## aqueous-phase Ta–O bond scission by HF + H₃O⁺ in the Ta₂O₅ model cluster TaO(OH)₂-OTaO(OH)₂, microsolvated by 3 additional H2O, c(preassociated etchant) = 1 mol/L, entering ligand first adds to the metal center
B3LYP-D4/C-PCM results
remark: this method missed its lab check; the metal has fewer neighbors than in many solids, so may react far more easily than its film; the metal may hold too few waters; ωB97M-V's barriers on metals are below measured ones; forms with a further bridge, which can be much lower, were left out
Gibbs free energy increase at 25 °C between the two points that define the ωB97M-V barrier: 68.8 kJ/mol

## interstitial H₂ in a-InGaZnO with In:Ga:Zn = 4:1:1, void-adjacent sites (mean), Fermi energy at the CB minimum, w.r.t. H₂ gas
r2SCAN results
remark: a learned potential made the glass; not checked against measurements
E_f(intact H₂, q = 0): 0.16 eV